Y2CrFe [#160]; r²SCAN+rVV10; DOS within ~0.4 eV of EF: 1.035 states/eV per atom
Fe3C-type Pt3Si, gold substitutional on platinum (Au_Pt) (10-fold site), 8.33% Au; HSE; DOS within ~0.4 eV of EF: 0.240 states/eV per atom
SrCoRuGe2 [#119], neutral cobalt vacancy defect (Vac_Co), 25-atom cell; HSE; DOS within ~0.4 eV of EF: 0.388 states/eV per atom
MoPt4Ni3 [#12], neutral nickel vacancy defect (Vac_Ni) (next to 4 Mo and 8 Pt), 32-atom cell; r²SCAN; DOS within ~0.4 eV of EF: 1.019 states/eV per atom; maximum local spin moment: 1.032 μ_B
Ti3Ni [#223], zinc substitutional on nickel (Zn_Ni), 1 in 8; GGA-PBEsol; DOS within ~0.4 eV of EF: 1.280 states/eV per atom
Y6Sb2AsTe3 [P-1], neutral Y vacancy (next to 3 Sb and 3 Te), 36-atom cell; WC; DOS within ~0.4 eV of EF: 0.330 states/eV per atom
FeCo4Ni3B4 [#38], copper substitutional on nickel (Cu_Ni) (next to 4 B, 6 Co, 1 Fe and 4 Ni), 1 in 9; GGA-PBEsol (remark: doubtful); DOS within ~0.4 eV of EF: 0.872 states/eV per atom; spin polarisation of the electronic states near the Fermi level: -16.23 %; total magnetic moment per cell: 10.26 μ_B; maximum local spin moment: 1.919 μ_B
ThSi2-type YSi2 [I41/amd], Sr substituting for Y, 1 in 10; r²SCAN; DOS within ~0.4 eV of EF: 0.426 states/eV per atom